crystal & symmetry & system & observed & method & surface energy [J/m²] \\
\hline
Aurivillius-phase SrBi$_2$Ta$_2$O$_9$ (110) & Cmc2$_1$, orthorhombic & top layer BiO, then O & - & r²SCAN & 1.1 \\
ZrO2 & P42/nmc & (101) surface, ending in O over O and 2 Zr & ZrO2 (tetragonal, P42/nmc): mean surface energy 0.9 J/m² (nanostructure, surface enthalpy, nanocrystalline samples, area from XRD crystallite size, oxide melt solution calorimetry) & r²SCAN & 1.2 \\